Relaxed structures from a DFT study of interstitial B at the C core of the Frank partial of vacancy type in SiC (P63mc)

They can include metastable forms and reference structures, such as a clean host or a free molecule. Learned potentials proposed many of the starting structures, and made any amorphous part.

The defect in the dipole's cell (BC360Si360, charge +3), relaxed in r2SCAN:
721
Lattice="15.9459 -19.0004 0.0069 16.0182 19.0004 0.1043 0 0 12.3107" pbc="T T T"
Si 17.692 -13.532 0.036
C 17.711 -11.619 0.044
Si 15.936 -10.963 0.029
C 15.94 -9.071 0.034
Si 15.996 -5.933 0.05
Si 12.59 -3.36 0.049
Si 3.507 0.338 0.028
C 3.553 2.273 0.032
Si 21.257 -10.857 0.066
C 21.255 -8.977 0.063
Si 19.474 -8.421 0.055
Si 24.799 -8.035 0.068
C 19.489 -6.537 0.065
Si 21.241 -5.86 0.072
C 16.052 -4.063 0.072
C 21.263 -3.995 0.086
Si 17.813 -3.438 0.087
C 17.896 -1.565 0.119
C 12.756 -1.533 0.102
Si 11.066 -0.897 0.115
Si 16.161 -0.939 0.112
Si 21.362 -0.914 0.135
C 11.087 0.899 0.138
C 16.136 0.927 0.137
Si 14.401 1.546 0.126
C 8.971 2.876 0.101
Si 5.338 3.011 0.076
C 14.289 3.405 0.111
C 19.489 3.42 0.132
Si 10.736 3.756 0.104
Si 21.243 3.989 0.135
Si 16.031 4.057 0.116
C 5.349 4.94 0.067
C 10.682 5.607 0.092
Si 7.101 5.772 0.08
C 21.27 5.846 0.102
C 16.005 5.929 0.102
Si 12.457 6.379 0.095
Si 17.767 6.571 0.103
C 7.122 7.671 0.071
C 12.466 8.256 0.085
C 17.766 8.463 0.088
Si 10.66 8.687 0.079
Si 15.991 9.08 0.086
C 10.664 10.57 0.067
Si 9.296 1.06 0.198
Si 19.542 1.553 0.189
C 7.33 -1.112 0.337
C 21.282 0.914 0.281
C 8.062 -3.527 1.417
C 25.269 0.457 1.354
C 16.758 -16.74 1.54
C 13.224 -14.04 1.529
C 9.729 -11.114 1.523
Si 13.284 -10.831 1.547
C 7.95 -8.412 1.5
Si 11.525 -8.172 1.531
C 11.543 -6.29 1.53
C 6.172 -5.715 1.496
Si 8.011 -5.37 1.477
Si 9.869 -3.079 1.544
C 2.625 -2.895 1.496
Si 4.446 -2.305 1.5
Si 24.219 -1.092 1.54
Si 0.746 0.337 1.512
Si 27.189 0.531 1.503
C 18.597 -14.172 1.579
Si 15.019 -13.482 1.55
Si 20.373 -13.456 1.601
C 15.038 -11.567 1.563
C 20.389 -11.548 1.603
Si 18.595 -10.972 1.587
C 18.599 -9.08 1.59
C 13.273 -8.941 1.552
C 23.927 -8.738 1.607
Si 16.831 -8.451 1.578
Si 22.12 -8.293 1.604
C 16.855 -6.565 1.589
C 22.124 -6.428 1.609
Si 13.362 -5.851 1.565
Si 18.619 -5.933 1.604
Si 23.869 -5.708 1.603
C 18.661 -4.061 1.623
C 13.428 -4 1.589
C 23.851 -3.885 1.598
Si 15.211 -3.427 1.612
Si 20.407 -3.404 1.63
Si 25.499 -2.98 1.597
C 29.108 -2.929 1.586
C 15.313 -1.561 1.647
Si 13.594 -0.93 1.648
C 4.424 -0.33 1.568
C 30.871 -0.301 1.591
C 6.294 2.4 1.609
C 27.358 2.516 1.587
Si 2.625 2.91 1.563
Si 29.177 3.028 1.613
Si 8.021 3.332 1.641
C 11.67 3.312 1.65
Si 23.87 3.794 1.581
Si 13.41 3.989 1.649
C 8.017 5.229 1.624
C 23.927 5.637 1.594
C 13.366 5.839 1.637
C 18.636 5.93 1.645
Si 25.748 5.992 1.613
Si 9.771 6.105 1.629
Si 15.123 6.538 1.639
Si 20.41 6.504 1.639
C 9.795 7.986 1.619
Si 7.98 8.387 1.61
C 15.121 8.424 1.627
C 20.414 8.385 1.623
Si 23.992 8.7 1.611
Si 13.329 8.945 1.622
Si 18.653 9.072 1.627
C 13.319 10.847 1.609
C 18.64 10.97 1.618
Si 11.512 11.303 1.604
Si 22.199 11.378 1.613
Si 16.858 11.633 1.612
C 11.497 13.225 1.596
C 16.842 13.558 1.603
Si 13.222 14.094 1.593
Si 18.637 14.17 1.605
Si 14.968 16.76 1.589
C 20.505 -1.544 1.667
C 10.046 -1.222 1.657
Si 18.747 -0.937 1.664
C 7.499 -0.792 1.722
C 8.887 -0.104 1.749
C 13.582 0.916 1.669
C 18.705 0.927 1.715
Si 11.849 1.499 1.683
Si 16.967 1.563 1.68
C 16.893 3.438 1.658
C 22.086 3.357 1.679
Si 18.639 4.056 1.666
Si 22.165 1.515 1.858
Si 6.097 0.496 2.037
Si 7.244 -2.606 2.833
Si 24.485 1.269 2.837
C 14.027 -16.689 3.049
Si 8.865 -7.907 3.046
C 8.871 -6.028 3.024
Si 5.33 -4.963 3.032
C 5.38 -2.985 3.009
Si 15.852 -16.085 3.076
C 15.9 -14.163 3.091
Si 17.692 -13.533 3.114
Si 12.375 -13.304 3.067
C 17.711 -11.62 3.122
C 12.382 -11.395 3.082
Si 15.936 -10.963 3.106
Si 21.257 -10.858 3.144
Si 10.639 -10.591 3.065
C 15.94 -9.071 3.112
C 21.255 -8.978 3.141
C 10.614 -8.706 3.067
Si 14.186 -8.375 3.096
Si 19.474 -8.421 3.133
Si 24.799 -8.036 3.146
C 14.213 -6.499 3.105
C 19.489 -6.537 3.142
C 24.803 -6.164 3.141
Si 15.997 -5.933 3.127
Si 21.241 -5.86 3.149
Si 10.693 -5.619 3.069
Si 26.519 -5.267 3.141
C 16.053 -4.063 3.149
C 10.754 -3.751 3.085
Si 12.591 -3.365 3.128
Si 22.996 -3.317 3.135
C 26.491 -3.319 3.135
Si 28.164 -2.321 3.119
C 23.165 -1.421 3.108
C 1.658 -0.314 3.057
C 28.057 -0.269 3.069
Si 3.457 0.322 3.095
Si 29.947 0.361 3.122
C 3.551 2.269 3.105
Si 5.34 3.032 3.146
C 24.689 3.086 3.102
Si 26.539 3.318 3.132
C 5.348 4.945 3.138
Si 23.069 6.319 3.143
C 7.121 7.671 3.149
C 23.073 8.19 3.149
C 10.664 10.57 3.145
Si 14.176 11.556 3.147
C 14.148 13.498 3.135
C 19.54 13.512 3.142
Si 15.929 14.19 3.139
C 15.898 16.12 3.131
Si 17.714 16.756 3.141
C 21.263 -3.995 3.163
Si 17.813 -3.438 3.164
C 17.897 -1.565 3.196
C 12.744 -1.535 3.184
Si 11.048 -0.906 3.194
Si 16.162 -0.938 3.189
Si 21.363 -0.914 3.213
C 11.052 0.89 3.224
C 16.138 0.927 3.215
Si 14.405 1.547 3.205
C 8.966 2.849 3.186
C 14.291 3.406 3.189
C 19.489 3.42 3.21
Si 10.73 3.747 3.185
Si 21.244 3.989 3.213
Si 16.032 4.058 3.194
C 26.593 5.237 3.152
C 10.679 5.601 3.171
Si 7.104 5.774 3.157
C 21.27 5.846 3.18
C 16.005 5.93 3.18
Si 12.455 6.377 3.173
Si 17.767 6.571 3.182
C 12.465 8.255 3.163
C 17.766 8.463 3.168
Si 10.659 8.687 3.157
Si 21.319 8.942 3.161
Si 15.99 9.08 3.164
C 21.304 10.832 3.156
C 15.975 10.984 3.153
Si 19.542 11.582 3.152
Si 9.243 1.003 3.272
Si 19.544 1.553 3.266
C 21.283 0.913 3.358
C 8.056 -3.387 4.431
Si 6.115 0.462 4.446
C 25.269 0.457 4.431
Si 8.004 -5.286 4.524
C 16.759 -16.739 4.618
C 13.224 -14.04 4.607
Si 15.019 -13.482 4.627
C 15.038 -11.568 4.64
C 9.728 -11.113 4.602
Si 13.284 -10.831 4.625
C 13.275 -8.942 4.63
C 7.947 -8.416 4.582
Si 11.528 -8.173 4.61
C 11.548 -6.293 4.611
Si 13.364 -5.852 4.643
C 6.185 -5.684 4.571
Si 9.874 -3.077 4.618
C 2.636 -2.888 4.567
Si 4.463 -2.282 4.565
Si 24.219 -1.092 4.617
C 4.388 -0.326 4.635
Si 0.751 0.337 4.597
Si 27.189 0.531 4.581
Si 2.628 2.909 4.642
C 18.598 -14.173 4.656
Si 20.375 -13.463 4.682
C 20.39 -11.551 4.68
Si 18.596 -10.973 4.664
C 18.599 -9.08 4.667
C 23.926 -8.738 4.685
Si 16.832 -8.451 4.656
Si 22.12 -8.292 4.681
C 16.855 -6.565 4.667
C 22.124 -6.427 4.687
Si 18.619 -5.933 4.682
Si 23.868 -5.708 4.68
C 18.661 -4.061 4.7
C 13.432 -4.001 4.667
C 23.851 -3.885 4.676
Si 15.212 -3.427 4.689
Si 20.407 -3.404 4.708
Si 25.499 -2.98 4.675
C 29.108 -2.928 4.664
C 15.314 -1.561 4.723
C 20.507 -1.544 4.744
C 10.026 -1.238 4.744
Si 13.596 -0.929 4.72
Si 18.748 -0.937 4.741
C 30.874 -0.301 4.672
C 13.58 0.916 4.741
Si 11.845 1.497 4.747
C 6.282 2.415 4.695
C 27.358 2.516 4.665
Si 29.177 3.029 4.691
Si 8.013 3.329 4.711
C 11.673 3.31 4.724
C 16.895 3.438 4.735
Si 23.87 3.794 4.659
Si 13.411 3.989 4.725
Si 18.64 4.057 4.744
C 8.016 5.227 4.701
C 23.928 5.638 4.673
C 13.365 5.839 4.714
C 18.637 5.93 4.723
Si 25.748 5.992 4.692
Si 9.769 6.105 4.706
Si 15.123 6.538 4.716
Si 20.411 6.505 4.717
C 9.794 7.986 4.697
Si 7.979 8.388 4.688
C 15.12 8.425 4.705
C 20.414 8.386 4.703
Si 23.99 8.7 4.692
Si 13.328 8.945 4.7
Si 18.655 9.078 4.704
C 13.319 10.847 4.687
C 18.645 10.98 4.694
Si 11.512 11.303 4.682
Si 22.208 11.397 4.689
Si 16.861 11.637 4.689
C 11.497 13.226 4.674
C 16.849 13.562 4.679
Si 13.222 14.095 4.671
Si 18.647 14.181 4.679
Si 14.969 16.761 4.668
C 8.807 -0.227 4.822
C 18.708 0.926 4.792
Si 16.971 1.564 4.756
C 22.087 3.357 4.757
Si 22.165 1.515 4.936
C 7.461 -0.707 5.115
Si 7.228 -2.538 5.894
Si 24.486 1.269 5.915
C 14.026 -16.688 6.126
Si 12.374 -13.303 6.145
Si 10.637 -10.586 6.143
C 10.61 -8.697 6.144
Si 8.86 -7.885 6.114
C 8.862 -5.99 6.082
Si 10.692 -5.613 6.144
Si 5.333 -4.943 6.106
C 5.38 -2.968 6.083
C 1.688 -0.307 6.14
C 28.056 -0.269 6.146
Si 15.851 -16.084 6.153
C 15.899 -14.162 6.168
Si 17.691 -13.532 6.19
C 17.71 -11.619 6.199
C 12.381 -11.393 6.16
Si 15.936 -10.963 6.184
Si 21.257 -10.855 6.219
C 15.94 -9.071 6.19
C 21.255 -8.976 6.217
Si 14.186 -8.375 6.175
Si 19.474 -8.421 6.21
Si 24.799 -8.035 6.223
C 14.213 -6.499 6.184
C 19.489 -6.537 6.22
C 24.802 -6.163 6.219
Si 15.997 -5.933 6.206
Si 21.241 -5.86 6.227
Si 26.518 -5.267 6.218
C 16.052 -4.063 6.227
C 21.263 -3.995 6.241
C 10.757 -3.75 6.161
Si 12.593 -3.364 6.203
Si 17.813 -3.438 6.242
Si 22.996 -3.317 6.213
C 26.49 -3.319 6.213
Si 28.163 -2.321 6.197
C 23.165 -1.422 6.186
Si 3.513 0.341 6.172
Si 29.945 0.362 6.199
C 3.555 2.273 6.185
Si 5.346 2.998 6.219
C 24.69 3.086 6.18
Si 26.539 3.319 6.21
C 5.35 4.933 6.217
C 26.593 5.238 6.23
C 10.678 5.602 6.247
Si 7.1 5.773 6.232
Si 23.069 6.32 6.222
Si 12.455 6.377 6.25
C 7.121 7.671 6.226
C 23.072 8.191 6.229
C 12.465 8.255 6.24
C 17.766 8.466 6.244
Si 10.659 8.687 6.234
Si 21.32 8.949 6.237
Si 15.991 9.082 6.241
C 10.664 10.57 6.222
C 21.308 10.843 6.23
C 15.976 10.987 6.23
Si 14.177 11.558 6.224
Si 19.545 11.59 6.229
C 14.151 13.5 6.212
C 19.545 13.52 6.218
Si 15.935 14.194 6.215
C 15.906 16.125 6.208
Si 17.727 16.765 6.216
C 17.899 -1.566 6.273
C 12.748 -1.534 6.255
Si 11.056 -0.905 6.261
Si 16.164 -0.938 6.264
Si 21.363 -0.914 6.291
C 11.05 0.891 6.285
C 16.142 0.927 6.289
Si 9.249 1.012 6.34
Si 14.41 1.548 6.274
Si 19.544 1.553 6.344
C 8.961 2.847 6.258
C 14.294 3.407 6.264
C 19.49 3.42 6.288
Si 10.733 3.749 6.257
Si 21.244 3.989 6.291
Si 16.034 4.059 6.27
C 21.271 5.846 6.258
C 16.007 5.931 6.258
Si 17.768 6.573 6.258
C 21.284 0.913 6.437
C 8.057 -3.378 7.498
C 25.269 0.457 7.51
C 6.184 -5.675 7.647
Si 8.001 -5.273 7.594
C 2.643 -2.882 7.646
Si 4.472 -2.275 7.638
C 16.757 -16.738 7.694
C 18.597 -14.17 7.732
C 13.224 -14.039 7.684
Si 15.019 -13.481 7.705
Si 20.37 -13.449 7.747
C 15.038 -11.567 7.718
C 9.728 -11.11 7.679
Si 18.594 -10.97 7.741
Si 13.283 -10.829 7.702
C 18.598 -9.078 7.745
C 13.273 -8.94 7.708
Si 16.831 -8.45 7.734
C 7.949 -8.403 7.656
Si 11.525 -8.169 7.688
C 16.855 -6.564 7.745
C 11.542 -6.287 7.69
Si 13.361 -5.85 7.721
C 13.428 -4 7.746
Si 9.878 -3.073 7.691
C 29.109 -2.928 7.741
Si 24.219 -1.092 7.696
C 4.428 -0.318 7.72
C 30.872 -0.3 7.745
Si 0.746 0.338 7.664
Si 27.189 0.531 7.659
C 27.358 2.516 7.743
Si 2.624 2.912 7.713
Si 23.87 3.795 7.737
Si 13.222 14.095 7.747
Si 14.97 16.761 7.743
C 20.388 -11.543 7.753
C 23.926 -8.737 7.762
Si 22.12 -8.292 7.759
C 22.124 -6.427 7.765
Si 18.619 -5.933 7.759
Si 23.868 -5.708 7.758
C 18.661 -4.061 7.778
C 23.851 -3.885 7.754
Si 15.212 -3.426 7.767
Si 20.407 -3.404 7.786
Si 25.499 -2.98 7.753
C 15.318 -1.561 7.798
C 20.506 -1.544 7.822
C 10.053 -1.235 7.813
Si 13.602 -0.928 7.792
Si 18.748 -0.937 7.819
C 13.591 0.917 7.808
Si 11.861 1.504 7.806
Si 16.97 1.563 7.834
C 6.29 2.419 7.768
Si 29.177 3.029 7.768
Si 8.017 3.339 7.787
C 11.676 3.314 7.795
C 16.894 3.438 7.813
C 22.087 3.357 7.835
Si 13.414 3.992 7.8
Si 18.64 4.057 7.821
C 8.017 5.232 7.775
C 23.928 5.638 7.75
C 13.367 5.84 7.791
C 18.637 5.931 7.8
Si 25.748 5.994 7.769
Si 9.771 6.107 7.782
Si 15.124 6.539 7.793
Si 20.411 6.506 7.794
C 9.794 7.987 7.774
Si 7.98 8.389 7.764
C 15.12 8.425 7.781
C 20.414 8.388 7.778
Si 23.992 8.707 7.767
Si 13.328 8.945 7.777
Si 18.655 9.079 7.78
C 13.319 10.847 7.764
C 18.646 10.983 7.769
Si 11.512 11.303 7.759
Si 22.208 11.404 7.765
Si 16.862 11.639 7.766
C 11.497 13.226 7.75
C 16.851 13.565 7.756
Si 18.65 14.185 7.756
C 8.848 -0.229 7.851
C 18.707 0.926 7.87
Si 22.165 1.515 8.015
Si 6.103 0.511 8.142
C 7.532 -0.691 8.176
Si 7.236 -2.566 8.969
Si 24.485 1.269 8.993
C 14.027 -16.688 9.204
Si 15.852 -16.084 9.231
C 15.9 -14.163 9.246
Si 12.374 -13.302 9.223
C 12.38 -11.392 9.237
Si 10.636 -10.585 9.22
C 10.608 -8.695 9.222
Si 8.859 -7.881 9.192
C 8.858 -5.981 9.158
Si 10.689 -5.604 9.225
Si 5.333 -4.948 9.185
C 10.743 -3.736 9.248
C 5.385 -2.964 9.162
C 1.658 -0.312 9.209
C 28.058 -0.269 9.224
Si 3.452 0.328 9.245
Si 17.693 -13.532 9.268
C 17.711 -11.618 9.277
Si 15.936 -10.962 9.261
Si 21.255 -10.857 9.297
C 15.94 -9.071 9.267
C 21.254 -8.977 9.296
Si 14.185 -8.374 9.252
Si 19.473 -8.421 9.288
Si 24.799 -8.035 9.301
C 14.213 -6.498 9.261
C 19.489 -6.537 9.298
C 24.803 -6.163 9.297
Si 15.996 -5.933 9.283
Si 21.241 -5.86 9.305
Si 26.519 -5.267 9.296
C 16.052 -4.063 9.305
C 21.263 -3.995 9.319
Si 12.589 -3.36 9.283
Si 17.813 -3.438 9.32
Si 22.996 -3.316 9.291
C 26.491 -3.32 9.29
Si 28.164 -2.321 9.274
C 12.763 -1.534 9.329
C 23.164 -1.421 9.263
Si 11.08 -0.895 9.332
Si 16.163 -0.938 9.343
Si 29.948 0.362 9.277
C 11.089 0.901 9.339
C 3.548 2.277 9.259
C 8.967 2.859 9.326
Si 5.326 3.069 9.282
C 24.69 3.087 9.258
Si 26.539 3.319 9.287
C 14.291 3.406 9.342
Si 10.739 3.752 9.333
Si 16.032 4.058 9.348
C 5.341 4.969 9.284
C 26.594 5.238 9.307
C 10.681 5.604 9.324
Si 7.102 5.782 9.307
C 21.271 5.847 9.335
C 16.006 5.93 9.335
Si 23.069 6.32 9.298
Si 12.457 6.378 9.327
Si 17.767 6.571 9.335
C 7.121 7.676 9.303
C 23.073 8.192 9.303
C 12.466 8.256 9.318
C 17.765 8.463 9.319
Si 10.659 8.688 9.311
Si 21.319 8.948 9.313
Si 15.99 9.081 9.318
C 10.664 10.57 9.299
C 21.307 10.842 9.304
C 15.975 10.986 9.305
Si 14.176 11.557 9.3
Si 19.544 11.587 9.306
C 14.149 13.499 9.288
C 19.545 13.52 9.298
Si 15.931 14.192 9.291
C 15.902 16.122 9.284
Si 17.72 16.759 9.292
C 17.898 -1.565 9.351
Si 21.362 -0.914 9.369
C 16.139 0.927 9.367
Si 9.299 1.042 9.388
Si 14.406 1.547 9.352
Si 19.543 1.553 9.422
C 19.489 3.42 9.365
Si 21.244 3.989 9.368
C 21.282 0.914 9.515
Si 6.024 0.596 10.547
C 8.029 -3.348 10.613
C 25.269 0.457 10.587
C 7.948 -8.41 10.73
C 6.18 -5.688 10.727
Si 8.001 -5.284 10.677
C 2.633 -2.891 10.723
Si 4.46 -2.298 10.721
Si 27.189 0.531 10.736
C 16.759 -16.739 10.774
C 18.599 -14.171 10.812
C 13.224 -14.039 10.761
Si 15.019 -13.481 10.783
Si 20.374 -13.455 10.839
C 15.038 -11.567 10.796
C 20.39 -11.547 10.837
C 9.728 -11.112 10.756
Si 18.596 -10.971 10.82
Si 13.283 -10.83 10.78
C 18.599 -9.079 10.823
C 13.273 -8.94 10.785
C 23.926 -8.737 10.84
Si 16.831 -8.451 10.811
Si 22.12 -8.293 10.837
Si 11.526 -8.169 10.764
C 16.855 -6.564 10.822
C 22.124 -6.427 10.842
C 11.543 -6.287 10.765
Si 18.618 -5.932 10.837
Si 13.362 -5.849 10.798
Si 23.868 -5.708 10.836
C 13.428 -3.999 10.823
C 23.851 -3.885 10.831
Si 15.212 -3.426 10.844
Si 9.862 -3.037 10.781
Si 25.499 -2.98 10.831
C 29.109 -2.928 10.819
Si 24.22 -1.092 10.773
C 4.373 -0.322 10.79
C 30.874 -0.301 10.827
Si 0.751 0.337 10.753
C 6.255 2.493 10.832
C 27.358 2.516 10.82
Si 2.626 2.911 10.798
Si 29.177 3.029 10.846
Si 23.87 3.795 10.814
C 23.928 5.638 10.827
Si 25.748 5.993 10.846
Si 7.98 8.388 10.843
Si 23.991 8.703 10.842
C 13.319 10.847 10.842
C 18.641 10.972 10.842
Si 11.512 11.303 10.837
Si 22.208 11.392 10.842
Si 16.858 11.634 10.842
C 11.498 13.225 10.828
C 16.844 13.56 10.831
Si 13.222 14.095 10.825
Si 18.639 14.174 10.833
Si 14.97 16.76 10.822
C 18.661 -4.061 10.856
Si 20.407 -3.404 10.864
C 15.317 -1.561 10.878
C 20.505 -1.544 10.9
C 10.071 -1.19 10.881
Si 13.601 -0.929 10.875
Si 18.747 -0.937 10.897
C 8.954 -0.07 10.875
C 13.586 0.916 10.891
C 18.704 0.927 10.949
Si 11.855 1.499 10.895
Si 16.966 1.563 10.913
Si 8.016 3.344 10.864
C 11.672 3.311 10.877
C 16.892 3.437 10.891
C 22.087 3.357 10.912
Si 13.412 3.99 10.879
Si 18.639 4.056 10.899
C 8.017 5.236 10.851
C 13.366 5.839 10.869
C 18.636 5.93 10.878
Si 9.772 6.108 10.86
Si 15.124 6.538 10.871
Si 20.41 6.504 10.87
C 9.795 7.987 10.851
C 15.121 8.425 10.859
C 20.414 8.385 10.854
Si 13.329 8.945 10.855
Si 18.653 9.073 10.855
Si 22.165 1.515 11.092
B 7.574 -0.302 11.442
Si 24.485 1.269 12.07
C 8.863 -6.005 12.235
Si 7.157 -2.892 12.21
C 14.027 -16.689 12.281
Si 15.851 -16.084 12.309
C 15.9 -14.163 12.324
Si 12.375 -13.304 12.3
C 12.381 -11.394 12.314
Si 10.638 -10.589 12.297
C 10.611 -8.702 12.298
Si 14.185 -8.375 12.329
Si 8.863 -7.895 12.265
C 14.213 -6.498 12.338
Si 10.689 -5.608 12.298
Si 5.284 -5.022 12.269
C 10.746 -3.736 12.316
C 5.297 -3.081 12.252
C 23.164 -1.421 12.341
C 1.683 -0.31 12.297
C 28.056 -0.269 12.301
C 24.69 3.087 12.335
C 24.803 -6.164 12.374
Si 26.519 -5.267 12.374
Si 22.996 -3.316 12.368
C 26.491 -3.32 12.368
Si 28.163 -2.322 12.352
Si 29.945 0.361 12.354
Si 26.539 3.319 12.365
C 26.594 5.237 12.385
Si 23.069 6.319 12.375
C 23.073 8.191 12.38
Si 21.318 8.942 12.39
C 21.302 10.833 12.381
C 15.975 10.984 12.384
Si 14.176 11.556 12.379
Si 19.528 11.565 12.384
C 14.149 13.499 12.367
C 19.509 13.48 12.375
Si 15.931 14.191 12.37
C 15.903 16.122 12.363
Si 17.722 16.762 12.373
